Calculated properties

## rhombohedral LiN3(11-20) slab (No. 166), 4.9 Å thick film
HSE results
ionization potential: 6.64 eV

## monoclinic MgAuBiTe3(1 1 0) slab (No. 11), 7.8 Å thick film
HSE results
ionization potential: 5.31 eV

## InGeTe3 (R-3), sheet, 1 layer
TM results
ionization potential: 5.31 eV

## FrPbBi (Imm2), (100) surface, 10.3 Å film
r²SCAN results
ionization potential: 3.23 eV

## SrCuAs, (11-20) film, about 8 Å thick (on the ordered crystal's own axes)
LDA results
ionization potential: 3.55 eV

## rhombohedral Mg2Pb3S4Se(11-20) slab (No. 166), 8.0 Å thick film
optPBE-vdW results
remark: doubtful: the cells may differ in a second way, such as a distortion that only some of them made, so their differences needn't come from the stated change
ionization potential: 5.22 eV

## Cd3ZnS3Te (P3m1), (11-20) surface, 10.3 Å film
OFR2 results
ionization potential: 5.35 eV

## monoclinic RhClI2 (No. 12), two-dimensional crystal, 1-layer slab
rVV10 results
ionization potential: 5.86 eV

## rhombohedral Rb4SeTe(11-20) slab (No. 166), 11.6 Å thick film
N12-SX results
ionization potential: 3.66 eV

## hexagonal In3P2As(10-10) slab (No. 186), 7.3 Å thick film
r²SCAN results
ionization potential: 5.24 eV

## MgAl2Se4, In-for-Al substitution (In_Al) in a sheet, site fraction 1/8
HISS results
ionization potential: 5.89 eV

## rhombohedral In2Te3(0001) slab (No. 167), 10.0 Å thick film
BLYP results
ionization potential: 5.19 eV

## monoclinic RbSnCl3(0 0 1) slab (No. 11), 7.8 Å thick film
r²SCAN results
ionization potential: 6.02 eV

## In2Sb4Se4Te5, sheet
BEEF-vdW results
remark: doubtful
ionization potential: 5.35 eV

## monoclinic YHSe2 (No. 11), two-dimensional crystal, number of layers: 2
r²SCAN+D3(BJ) results
ionization potential: 6.23 eV

## Be2SeTe (I-42d), (110) surface, 11.4 Å film
GGA-PBEsol results
ionization potential: 5.58 eV